Calculated properties

formula  space group  system  theory  remark  result
hydroxylated m-HfO2(-111) with 2.3 terminal and 2.3 bridging OH groups per nm²  -  band of the rock of CH3 bonded to Al and Hf (mixed with the rock of CH3 bonded to Al; 2 modes per cell) at the reacting site after the step O-H* + AlMe3 → O-AlMe2* + CH4, cell covering 1.3 square nanometres  r²SCAN+rVV10  such values missed their lab check in r2SCAN+rVV10; the product may have lower forms  intensity-weighted average harmonic wavenumber 587 cm⁻¹
α-cristobalite SiO2(101) slab bearing 4.9 single silanols (≡Si-OH) per square nanometer of surface  -  band of the bend of OH bonded to Si (mixed with the Si-O stretch of OH bonded to Si; motion of the slab's own bonds; the 2nd highest in wavenumber of 3 such; one mode per cell) at the reacting site after the step Ta-O-H* + HfCl4 → Ta-O-HfCl3* + HCl (earlier: TaCl5 binds at O-H and loses Cl as HCl, then H2O replaces the grafted group's Cl with OH, releasing HCl (four times)), cell covering 1.6 square nanometres  rev-vdW-DF2  such values missed their lab check in r2SCAN+rVV10; the product may have lower forms  harmonic frequency 938 cm⁻¹
C-type yttrium(III) oxide  -  nitrogen–germanium defect pair (NO–GeY), charge +3, C1 symmetry, local vibrational mode: the 2nd highest of 2, mainly a stretch of Ge-N  PBEsol at r²SCAN's lattice  its lab check passed, but had no case like this; may lie within the host's longitudinal optical band  harmonic vibrational frequency 619 cm⁻¹
α-SnO  P4/nmm  N on O's site next to interstitial H, charge 0, C1 but nearly Cs symmetry, local vibrational mode: the 3rd highest of 4, a bend or wag of H across its bond to N  RPBE at r²SCAN's lattice  -  harmonic vibrational frequency 623 cm⁻¹
α-Al2O3  R-3c  C on O's site next to Ga on Al's site, charge +3, C1 symmetry, local vibrational mode: the 2nd highest of 2, an asymmetric O-C-O stretch  HSE06 at r²SCAN's lattice  its lab check passed, but had no case like this  harmonic vibrational frequency 1025 cm⁻¹
amorphous InGaZnO4 with 6.9 OH/nm²  -  band of the Ga-O stretch of OH bonded to Ga (mixed with the rock of CH3 bonded to Ga; the higher in wavenumber of 2 such; one mode per cell) at the reacting site before the step O-GaMe2* + H2O → O-GaMe(OH)* + CH4 (earlier: GaMe3 binds at O-H and loses Me as CH4), cell covering 1.2 square nanometres  DFT (PBEsol)  such values missed their lab check in r2SCAN+rVV10; one small patch, and a learned potential made the glass; noisy force constants  harmonic frequency 675 cm⁻¹
bare iridium (111) substrate  -  band of the umbrella of CH3 bonded to Ir (one mode per cell) at the reacting site before the step Me* + H* → CH4 (earlier: CH4 dissociates at a bond to H), cell covering 1.0 square nanometres  rev-vdW-DF2  such values missed their lab check in r2SCAN+rVV10  harmonic frequency 1170 cm⁻¹
cadmium telluride (CdTe)  -  sodium–silver defect pair (NaCd–AgCd), charge 0, Cs symmetry, further mode above the host's phonon bands: the 2nd highest of 2, largest on a Cd with 3 Te as neighbours  r2SCAN meta-GGA  -  harmonic vibrational frequency 165 cm⁻¹
wurtzite GaN  P63mc  Li on Ga's site next to Sc on Ga's site, charge -2, Cs symmetry, local vibrational mode: the 5th highest of 9, mostly of atoms other than the defect's Li, in a phonon gap  r2SCAN meta-GGA  its lab check passed, but had no case like this  harmonic vibrational frequency 503 cm⁻¹; ω_harm (⁶Li substituted for ⁷Li at the defect Li) 503 cm⁻¹; harmonic LVM frequency for ¹⁵N instead of ¹⁴N at one nitrogen located 2.03 Å from the defect lithium 497 cm⁻¹
baddeleyite (zirconium oxide)  -  vacancy–silicon defect pair (VZr–SiZr), charge -4, C1 symmetry, local vibrational mode: the highest of 3, mainly a stretch of O-Si  RPBE at r²SCAN's lattice  its lab check passed, but had no case like this  harmonic vibrational frequency 1052 cm⁻¹
2H-MoS2  P63/mmc  C on S's site next to a vacancy of S, 2H polytype, at the measured lattice, charge -1, Cs but nearly C3v symmetry, local vibrational mode: the highest of 3  DFT (PBEsol)  -  harmonic vibrational frequency 718 cm⁻¹
bare Ru(0001)  -  band of the twist of NH2 bonded to two Ru (2 modes per cell) at the reacting site after the step N2H4 → NH2* + NH2* (N2H4 dissociates at its N-N bond), 1.0 nm² cell  DFT (PBEsol)  such values missed their lab check in r2SCAN+rVV10; the product may have lower forms  intensity-weighted average harmonic wavenumber 609 cm⁻¹